Simulation summary

At the ωB97M-V/SMD//B3LYP-D4 level, the aqueous cleavage of the Si-N bond of SiF3-NHSiF3 (a cluster model of silicon nitride) by acid hydrolysis with H3O⁺ (3 further explicit waters, etchant at 1 mol/L, associative path) (remark: this method missed its lab check; probably too high, as the hydronium must stay beside the bond) shows an electronic energy ΔE of the third reaction intermediate (adduct) measured from the separated reactants of -53.6 kJ/mol, an electronic energy of the fourth transition state (Si–N bond breaking) with respect to the isolated reactants of -45.4 kJ/mol and an electronic energy of the post-reactive complex measured from the reactants at infinite separation of -55.6 kJ/mol.

According to rev-vdW-DF2, an ordered monolayer of the aminosilane C14H16F17NSi (O-H* + R-SiMe2(NMe2) → O-SiMe2R* + HNMe2, R = 1H,1H,2H,2H-perfluorodecyl) on hydroxylated m-HfO$_2$($\bar{1}$11), 2.3 terminal OH nm⁻² and 2.3 bridging OH nm⁻² (packing density 2.29 molecules/nm², 1 per supercell) (remark: this kind of calculation missed its lab check) has a film thickness from the topmost atom of the uncoated substrate to the topmost atom of the monolayer, ignoring hydrogen of 10.7 angstrom.

At the r2SCAN+rVV10 level, the reaction Sn-O + HCl → Sn-Cl + H-O of one molecule with one Sn-O bond in amorphous SnO2 (lowest found in a search over such bonds) (remark: this method missed its lab check on reaction energies; a learned potential made the glass; the search is unsure in glasses with a metal; the attacked bond doesn't fully break) shows a net reaction energy E$_{rxn}$ (reference: molecule in vacuum and empty glass matrix, negative values favorable) of -0.51 eV.

At the LAK on r2SCAN geometries level, an O atom (bonded to 2 Ga and 2 Zn; 2.51 Å from the defect) at an O vacancy holding one H (charge -1; as H on metal; the missing O was bonded to 1 In, 1 Ga and 1 Zn; nearest metals Zn at 1.7 Å, Ga at 1.7 Å, In at 2.3 Å, In at 2.8 Å and Zn at 3.2 Å) in a-In–Ga–Zn–O with cation ratio In:Ga:Zn = 2:1:3 (remark: such values missed their lab check; a learned potential made the glass; it may ionize in a larger cell; metals trap two of the electrons, and in HSE06 such forms are almost never as stable as charge +1) shows a C_Q (e²qQ/h) of ¹⁷O of 1.30 MHz.